Computed values

MS-PBEl run on IrNiCu2Al4 (Cmm2), neutral missing Ni atom, cell size N_atoms = 32 finished: density of states within about 0.4 eV of the Fermi level = 0.289 states/eV per atom